Calculated properties

DFT-PBE gives Pt10Cd2AsP in I4/mmm an energy of mixing from Pt5CdAs and Pt5CdP in the P4/mmm structure of 4.841 meV/atom.